Pb2P2O7 in P-1 / r2SCAN / C<sub>45</sub> 1.0 GPa / C<sub>46</sub> 5.0 GPa / C<sub>56</sub> -0.1 GPa
As<sub>4</sub>Hf<sub>2</sub>Pd<sub>4</sub>Ti in No. 6 / r2SCAN / C<sub>46</sub> 1.1 GPa
C<sub>14</sub>H<sub>18</sub>N<sub>12</sub>NiO<sub>8</sub> in No. 2 / r2SCAN+rVV10 / C<sub>44</sub> 11.7 GPa / C<sub>55</sub> 5.8 GPa / C<sub>66</sub> 14.1 GPa / C<sub>14</sub> -1.5 GPa / C<sub>15</sub> -1.2 GPa / C<sub>16</sub> -7.3 GPa
PdAs2 in C2/c / r2SCAN / C<sub>46</sub> -20.7 GPa
GaTe (gallium telluride) in No. 12 / r2SCAN+rVV10 / C<sub>44</sub> 5.0 GPa / C<sub>55</sub> 14.9 GPa / C<sub>66</sub> 7.8 GPa / C<sub>15</sub> 3.3 GPa / C<sub>25</sub> 1.1 GPa / C<sub>35</sub> -2.4 GPa
C<sub>16</sub>H<sub>15</sub>N<sub>3</sub> in No. 2 / r2SCAN+rVV10 / C<sub>24</sub> -2.3 GPa / C<sub>25</sub> -1.7 GPa / C<sub>26</sub> -1.1 GPa / C<sub>34</sub> -1.9 GPa / C<sub>35</sub> 2.1 GPa / C<sub>36</sub> -1.9 GPa
FeO<sub>15</sub>P<sub>5</sub> in No. 11 / r2SCAN+U+rVV10 / C<sub>44</sub> 9.9 GPa / C<sub>55</sub> 12.6 GPa / C<sub>66</sub> 26.3 GPa / C<sub>15</sub> 2.4 GPa / C<sub>25</sub> 1.5 GPa / C<sub>35</sub> 1.7 GPa
Au<sub>2</sub>BiSb in No. 59 / r2SCAN+rVV10 / C<sub>44</sub> 21.9 GPa / C<sub>55</sub> 13.2 GPa / C<sub>66</sub> 22.4 GPa
LaSnTe<sub>3</sub> in No. 12 / r2SCAN+rVV10 / C<sub>11</sub> 51.5 GPa / C<sub>12</sub> 24.8 GPa / C<sub>13</sub> 21.4 GPa / C<sub>22</sub> 44.7 GPa / C<sub>23</sub> 25.0 GPa / C<sub>33</sub> 76.4 GPa
Sr2ZrIr4Ge3 in P-4m2 / r2SCAN / C<sub>11</sub> 193 GPa / C<sub>12</sub> 106 GPa / C<sub>13</sub> 92.8 GPa / C<sub>33</sub> 194 GPa / C<sub>44</sub> 56.4 GPa / C<sub>66</sub> 77.1 GPa
LiBH<sub>4</sub>·H<sub>2</sub>O in No. 14 / r2SCAN+rVV10 / C<sub>46</sub> -1.1 GPa
C<sub>22</sub>H<sub>26</sub>Cd<sub>2</sub>N<sub>8</sub>O<sub>18</sub> in No. 2 / r2SCAN+rVV10 / C<sub>24</sub> 0.5 GPa / C<sub>25</sub> -5.1 GPa / C<sub>26</sub> -10.1 GPa / C<sub>34</sub> -2.5 GPa / C<sub>35</sub> -4.4 GPa / C<sub>36</sub> 2.2 GPa
AgPdSbSe<sub>3</sub> in No. 19 / r2SCAN+rVV10 / C<sub>11</sub> 37.4 GPa / C<sub>12</sub> 30.8 GPa / C<sub>13</sub> 34.3 GPa / C<sub>22</sub> 69.2 GPa / C<sub>23</sub> 28.1 GPa / C<sub>33</sub> 50.6 GPa
VNiPt in Imm2 / r2SCAN / C<sub>11</sub> 430 GPa / C<sub>12</sub> 215 GPa / C<sub>13</sub> 119 GPa / C<sub>22</sub> 317 GPa / C<sub>23</sub> 227 GPa / C<sub>33</sub> 420 GPa
NbO<sub>4</sub>V in No. 35 / r2SCAN+U / C<sub>44</sub> 87.0 GPa / C<sub>55</sub> 91.5 GPa / C<sub>66</sub> 42.2 GPa
Pd3Bi2Se2 in C2/m / r2SCAN / C<sub>46</sub> 4.4 GPa
ScZn2 in P63/mmc / r2SCAN / C<sub>11</sub> 173 GPa / C<sub>12</sub> 56.1 GPa / C<sub>13</sub> 49.3 GPa / C<sub>33</sub> 171 GPa / C<sub>44</sub> 58.3 GPa
Cr3Ti(PO4)6 in P1 / r2SCAN+U / C<sub>45</sub> 1.3 GPa / C<sub>46</sub> -1.6 GPa / C<sub>56</sub> -5.1 GPa
BaBiO<sub>5</sub>V in No. 2 / r2SCAN / C<sub>11</sub> 53.7 GPa / C<sub>12</sub> 24.6 GPa / C<sub>13</sub> 20.5 GPa / C<sub>22</sub> 90.3 GPa / C<sub>23</sub> 9.5 GPa / C<sub>33</sub> 64.5 GPa
RhPd4Pt3 in Pmm2 / r2SCAN / C<sub>11</sub> 359 GPa / C<sub>12</sub> 187 GPa / C<sub>13</sub> 125 GPa / C<sub>22</sub> 272 GPa / C<sub>23</sub> 180 GPa / C<sub>33</sub> 340 GPa
Hf<sub>2</sub>Na<sub>6</sub>O<sub>7</sub> in No. 2 / r2SCAN / C<sub>45</sub> 3.4 GPa / C<sub>46</sub> -9.0 GPa / C<sub>56</sub> 2.1 GPa
Ba<sub>2</sub>Ga<sub>6</sub>IrRu in No. 225 / r2SCAN / C<sub>11</sub> 208 GPa / C<sub>12</sub> 22.1 GPa / C<sub>44</sub> 29.4 GPa
GaLaN in No. 166 / r2SCAN / C<sub>11</sub> 146 GPa / C<sub>12</sub> 75.4 GPa / C<sub>13</sub> 54.6 GPa / C<sub>33</sub> 202 GPa / C<sub>44</sub> 70.6 GPa / C<sub>14</sub> -10.8 GPa
CuZn2AsO6 in C2/c / r2SCAN / C<sub>46</sub> 9.5 GPa
Si<sub>4</sub>Ti<sub>5</sub> in No. 92 / r2SCAN / C<sub>11</sub> 292 GPa / C<sub>12</sub> 87.2 GPa / C<sub>13</sub> 74.5 GPa / C<sub>33</sub> 301 GPa / C<sub>44</sub> 90.6 GPa / C<sub>66</sub> 115 GPa
Sr3Cu2Sb4 in C2/m / r2SCAN+rVV10 / C<sub>46</sub> 7.3 GPa
Pb(OH)Cl in Pnma / r2SCAN / C<sub>11</sub> 52.5 GPa / C<sub>12</sub> 26.1 GPa / C<sub>13</sub> 22.2 GPa / C<sub>22</sub> 56.5 GPa / C<sub>23</sub> 21.8 GPa / C<sub>33</sub> 50.9 GPa
AlTaO<sub>4</sub> (aluminum tantalate) in No. 60 / r2SCAN / C<sub>11</sub> 412 GPa / C<sub>12</sub> 183 GPa / C<sub>13</sub> 193 GPa / C<sub>22</sub> 441 GPa / C<sub>23</sub> 164 GPa / C<sub>33</sub> 427 GPa
Pt<sub>5</sub>ScSi in No. 123 / r2SCAN / C<sub>11</sub> 325 GPa / C<sub>12</sub> 198 GPa / C<sub>13</sub> 154 GPa / C<sub>33</sub> 343 GPa / C<sub>44</sub> 86.0 GPa / C<sub>66</sub> 142 GPa
Al<sub>4</sub>Ru in No. 8 / r2SCAN / C<sub>46</sub> 0.4 GPa
La<sub>3</sub>O<sub>24</sub>Y<sub>13</sub> in No. 1 / r2SCAN / C<sub>44</sub> 62.5 GPa / C<sub>55</sub> 56.5 GPa / C<sub>66</sub> 56.3 GPa / C<sub>14</sub> -0.3 GPa / C<sub>15</sub> -0.4 GPa / C<sub>16</sub> -0.3 GPa
Hf3ZrN in Cm / r2SCAN / C<sub>44</sub> 46.8 GPa / C<sub>55</sub> 76.6 GPa / C<sub>66</sub> 82.9 GPa / C<sub>15</sub> -0.3 GPa / C<sub>25</sub> 1.5 GPa / C<sub>35</sub> -1.8 GPa